First-principles data

Calculations on Sr3Al2O6 (I4/mmm) with PBEsol+D3(BJ) yield a CBM effective mass of 0.54 m_e.

Calculations on an ultrathin sheet of 2H-tungsten(IV) telluride (1L) with rev-vdW-DF2 yield a CBM effective mass of 0.32 m_e.